First-principles data

orthorhombic CdZn₂O₃ [Imm2], (100) in-plane biaxial strain of -0.75%; PBE; unit cell dimension a: 3.392 Å; unit cell dimension b: 10.12 Å; c: 4.779 Å; D_calc: 5.896 g/cm3; mean nearest-neighbour distance: 2.030 Å; smallest first-neighbour distance of zinc: 1.988 Å
orthorhombic HfZr₂NbO₈ [Pmm2], uniaxial strain ∥ [001]: +1.6%; PBE; unit cell dimension a: 3.595 Å; unit cell dimension b: 3.596 Å; c: 10.60 Å; D_calc: 7.049 g/cm3; mean nearest-neighbour distance: 2.059 Å; smallest first-neighbour distance of hafnium: 2.060 Å
monoclinic AlGa₂BN₄ [Cm], at a pressure of 5 GPa; PBEsol; unit cell dimension a: 10.97 Å; unit cell dimension b: 2.995 Å; c: 5.190 Å; D_calc: 5.107 g/cm3; mean nearest-neighbour distance: 1.731 Å; average of the 4 shortest interatomic distances from the Al site: 1.853 Å
tetragonal W₃MoO₁₂ [P4mm]; PBEsol; unit cell dimension a: 5.321 Å; c: 7.877 Å; D_calc: 6.252 g/cm3; mean nearest-neighbour distance: 1.826 Å; smallest first-neighbour distance of molybdenum: 1.734 Å; distance from Mo to its farthest first-shell neighbor: 1.893 Å
Pb6ZnSe7 [R-3m]; PBEsol; unit cell dimension a: 4.225 Å; c: 72.79 Å; D_calc: 8.240 g/cm3; mean nearest-neighbour distance: 2.973 Å
monoclinic IrCoGeSi [P2₁]; PBE; unit cell dimension a: 4.639 Å; unit cell dimension b: 4.778 Å; c: 4.796 Å; D_calc: 11.00 g/cm3; mean nearest-neighbour distance: 2.345 Å; conventional-cell β: 91.29 deg
orthorhombic Pr₂MnGe₃ [Fmmm]; PBE; unit cell dimension a: 8.512 Å; unit cell dimension b: 8.599 Å; c: 14.83 Å
monoclinic Au₄PO₄Br [C2/m]; PBEsol; unit cell dimension a: 12.22 Å; c: 8.534 Å; D_calc: 9.813 g/cm3; conventional-cell β: 117.3 deg
tetragonal LiCa₂LuTi₄O₁₂ [I4/mmm], at a pressure of 4 GPa; LDA; unit cell dimension a: 5.339 Å; c: 15.06 Å; D_calc: 4.994 g/cm3; mean nearest-neighbour distance: 2.024 Å; average of the 12 shortest interatomic distances from the Lu site: 2.615 Å
monoclinic GeSi₂N₄ [P2₁/m], (001) in-plane biaxial strain of -0.8%; PBE; unit cell dimension a: 7.727 Å; unit cell dimension b: 2.959 Å; c: 7.839 Å; D_calc: 3.929 g/cm3; mean nearest-neighbour distance: 1.753 Å; smallest first-neighbour distance of nitrogen: 1.736 Å
Ti12In2TlSn [P-6m2], +1.5% uniaxial strain along [0001]; PBEsol; unit cell dimension a: 5.817 Å; c: 9.607 Å; D_calc: 6.647 g/cm3; mean nearest-neighbour distance: 2.887 Å; smallest first-neighbour distance of tin: 2.909 Å; distance from Sn to its farthest first-shell neighbor: 2.923 Å
cubic NaBaNbBiO₆ [F-43m]; r2SCAN; unit cell dimension a: 8.370 Å; D_calc: 6.322 g/cm3; mean nearest-neighbour distance: 2.199 Å
tetragonal TiTaRu₂ [P4/mmm]; PBEsol; unit cell dimension a: 3.064 Å; c: 6.300 Å; D_calc: 12.10 g/cm3; mean nearest-neighbour distance: 2.660 Å; smallest first-neighbour distance of titanium: 2.641 Å; distance from Ti to its farthest first-shell neighbor: 2.641 Å
monoclinic WTa₃O₈ [Cm], at a pressure of 6 GPa; r2SCAN; unit cell dimension a: 12.88 Å; unit cell dimension b: 3.873 Å; c: 6.686 Å; D_calc: 9.167 g/cm3; mean nearest-neighbour distance: 1.919 Å; average of the 7 shortest interatomic distances from the W site: 2.115 Å
MgZn3O4 [P3m1], -0.5% biaxial strain in the (11-20) plane; PBEsol; unit cell dimension a: 3.244 Å; c: 10.31 Å; D_calc: 5.001 g/cm3; mean nearest-neighbour distance: 1.970 Å; smallest first-neighbour distance of magnesium: 1.959 Å; distance from Mg to its farthest first-shell neighbor: 1.981 Å
hexagonal Au₂AgIn [P-6m2]; PBE; unit cell dimension a: 3.103 Å; c: 9.307 Å; D_calc: 13.20 g/cm3; mean nearest-neighbour distance: 2.920 Å